Simulation summary

Calculations on O3 Si1 Zn1 (Pnma) with GGA-PBEsol yield a static dielectric constant κ of 19.6.
Calculations on Cd1 Mg4 S6 Zn1 (P2/m) with GGA-PBEsol yield a static dielectric constant κ of 24.7.
With GGA-PBEsol, we obtain for Li6 O6 U1 (R-3m) (biaxial ε∥ = +3%, (0001) plane) a static dielectric constant κ of 7.4.
With GGA-PBEsol, we obtain for rutile SnO2 (P42/mnm) (remark: doubtful) a static dielectric constant κ of 12.3. Experiment gives it a static permittivity of 9 (ceramic).
Calculations on Cl2 I2 K2 Mg1 (I4/mmm) with DFT-LDA yield a static dielectric constant κ of 7.4.
With GGA-PBEsol, we obtain for AgSnCl3 (P1) a static dielectric constant κ of 15.6.
With GGA-PBEsol, we obtain for Rb2 Sb1 Sc1 Se4 (P2/m) a static dielectric constant κ of 22.7.
With GGA-PBEsol, we obtain for Ge3ZrO8 (P-42m) (remark: doubtful) a static dielectric constant κ of 28.6.
Calculations on Cs1 H1 (Pm-3m) (biaxial ε∥ = +1%, (111) plane) with GGA-PBEsol yield a static dielectric constant κ of 14.3.
Calculations on Hg1 Li2 S3 Se1 Si1 (Cm) with GGA-PBEsol yield a static dielectric constant κ of 10.6.
Calculations on LiCdBN2 (I-4m2) with GGA-PBEsol yield a static dielectric constant κ of 8.6.
Calculations on 21H-SiC (biaxial ε∥ = -1.5%, (0001) plane) with GGA-PBEsol yield a static dielectric constant κ of 10.5. Experimentally, unstrained SiC (4H, P63mc) has a static permittivity of 9.7 (300 K).
With GGA-PBEsol, we obtain for Cu2 Mo2 O7 (P-1) (remark: doubtful) a static dielectric constant κ of 21.0.
With GGA-PBEsol, we obtain for Ge1 Hf2 O8 Zr1 (I-42m) a static dielectric constant κ of 24.5.
Calculations on Li3GaN2 (Ia-3) (-3% biaxial strain in the (110) plane) with r²SCAN yield a static dielectric constant κ of 10.0.
Calculations on rock-salt RbF (uniaxial strain ∥ [110]: +2%) with GGA-PBEsol yield a static dielectric constant κ of 7.2. Measurements on unstrained RbF (Fm-3m) find a static permittivity of 6.48 (290 K).